| Crystal | Space group | Theory | Result | experiment |
|---|---|---|---|---|
| CdEr₂S₄ spinel | - | r2SCAN | density 5.51 g/cm³; energy above competing phases -13 meV/atom | density 5.47 g/cm³ (spinel, X-ray density) |
| Ge₄Rh₃Sn₃ | Im3̄m | r2SCAN | density 8.70 g/cm³; energy above competing phases 66 meV/atom; cohesive energy 4.45 eV/atom; states at Fermi level 0.37 per eV per atom | - |
| Ba₂CeO₄ | Pbam | r2SCAN | density 6.12 g/cm³; energy above competing phases -11 meV/atom; cohesive energy 6.02 eV/atom | - |
| Y2OsHg | Fm-3m | r²SCAN+rVV10 | density 10.82 g/cm³; cohesive energy 4.82 eV/atom; states at Fermi level 0.50 per eV per atom | - |
| Ba₂Rh₉Sc₃ | P4/mmm | r2SCAN | density 7.97 g/cm³; energy above competing phases 292 meV/atom; cohesive energy 4.95 eV/atom; states at Fermi level 0.83 per eV per atom | - |
| La₂LiRh₂ | Immm | r2SCAN | density 7.50 g/cm³; cohesive energy 4.65 eV/atom; states at Fermi level 0.68 per eV per atom | - |
| BiPd | P6₃/mmc | PBE | density 11.26 g/cm³; energy above competing phases -61 meV/atom; cohesive energy 3.43 eV/atom; states at Fermi level 0.49 per eV per atom | density 11.88 g/cm³ (sobolevskite, X-ray density) |
| LaIn2 | Imma | r²SCAN+rVV10 | density 7.29 g/cm³; energy above competing phases -19 meV/atom; cohesive energy 3.85 eV/atom; states at Fermi level 0.43 per eV per atom | - |
| Ba₃OSn | Imma | r²SCAN+rVV10 | density 5.65 g/cm³; energy above competing phases -69 meV/atom; cohesive energy 4.27 eV/atom; states at Fermi level 0.02 per eV per atom | - |
| Ge₃IrTh | Cmmm | r²SCAN+rVV10 | density 10.67 g/cm³; energy above competing phases 42 meV/atom; cohesive energy 5.89 eV/atom; states at Fermi level 0.30 per eV per atom | - |
| CuK₂Sb | Cmcm | r²SCAN+rVV10 | density 3.45 g/cm³; energy above competing phases 30 meV/atom; cohesive energy 2.58 eV/atom | - |
| F₈SbTl | P2₁ | r²SCAN+rVV10 | density 4.68 g/cm³; cohesive energy 3.50 eV/atom | - |
| NaNbO(SeO3)2 | Cmc21 | r²SCAN+rVV10 | density 4.25 g/cm³; energy above competing phases -17 meV/atom; cohesive energy 4.75 eV/atom | - |
| K2CaSb4O12 | R-3 | r2SCAN | density 4.85 g/cm³; energy above competing phases 7 meV/atom; cohesive energy 4.44 eV/atom | - |
| K₂TiF₆ (dipotassium hexafluorotitanate) | P3̄m1 | r2SCAN | density 3.08 g/cm³; energy above competing phases -58 meV/atom; cohesive energy 4.83 eV/atom | density 2.992 g/cm³ (293 K) |
| AlLi₃Se₃ | P1 | r²SCAN+rVV10 | density 3.27 g/cm³; cohesive energy 3.67 eV/atom | - |
| Cl₂CuK₂Te | P4/nmm | rev-vdW-DF2 | density 3.14 g/cm³; energy above competing phases 92 meV/atom; states at Fermi level 0.34 per eV per atom | - |
| rutile SnO2 | P42/mnm | r²SCAN+rVV10 | density 6.95 g/cm³; cohesive energy 5.01 eV/atom | density 6.95 g/cm³ (298 K), cohesive energy 1381.1 kJ/mol (atomisation enthalpy at 298 K) |
| CaHfS₆Tm₂ | R3 | r2SCAN | density 5.25 g/cm³; energy above competing phases 54 meV/atom | - |
| LaTiSbO6 | P312 | r2SCAN | density 5.48 g/cm³; energy above competing phases 8 meV/atom; cohesive energy 5.98 eV/atom | - |
| B2 MoTa | - | r²SCAN+rVV10 | density 13.95 g/cm³; cohesive energy 7.37 eV/atom; states at Fermi level 0.56 per eV per atom | - |
| NaNi₄Th₄ | Pmmn | r²SCAN+rVV10 | density 9.56 g/cm³; energy above competing phases 57 meV/atom; cohesive energy 5.41 eV/atom; states at Fermi level 0.84 per eV per atom | - |
| BaCN₂ (barium carbodiimide) | I4/mcm | r²SCAN+rVV10 | density 4.59 g/cm³; energy above competing phases -435 meV/atom; cohesive energy 5.87 eV/atom | BaCN2 (orthorhombic, Pn21a or Pnma): density 3.11 g/cm³ (single crystal, X-ray density, X-ray diffraction) |
| CeGa₂Ni | Cmcm | r2SCAN | density 7.43 g/cm³; energy above competing phases 6 meV/atom; cohesive energy 4.21 eV/atom; states at Fermi level 1.03 per eV per atom | - |